Calculated properties

Formula & Symmetry & System & Functional & Remark & Result \\
\hline
monoclinic HfO2 & P21/c & Zr on Hf's site next to interstitial N, charge +2, C1 symmetry, local vibrational mode: the highest of 2 & PBEsol at r2SCAN's lattice & its lab check passed, but had no case like this & harmonic frequency ω 1077 1/cm \\
diamond cubic Si & - & Se_Si–O_i complex, charge 0, Cs symmetry, local vibrational mode: the highest of 2, an asymmetric Si-O-Si stretch & HSE06 at r2SCAN's lattice & - & ω_harm (64-site cell, 1 k-point) 1127 1/cm \\
OH-terminated α-cristobalite SiO2(101) with 4.9 single Si-OH groups per nm² & - & gain peak (mostly the O-H stretch of OH bonded to Si) in the infrared difference spectrum (after less before, reacting groups only, field normal to the surface, 20 cm-1 line width) of the step O-SiH2I* + H2O → O-SiH2(OH)* + HI (earlier: SiH2I2 binds at O-H and loses I as HI), 1.6 nm² surface cell & r2SCAN+rVV10 & such values missed their lab check in r2SCAN+rVV10; the product may have lower forms & harmonic frequency ω 3768 1/cm \\
2H-MoS2 & - & H_i–H_i complex, 2H polytype, at the measured lattice, charge 0, Ci symmetry, local vibrational mode: the 4th highest of 4, mainly a rattling of the whole H2 molecule & r2SCAN & - & harmonic frequency ω 628 1/cm \\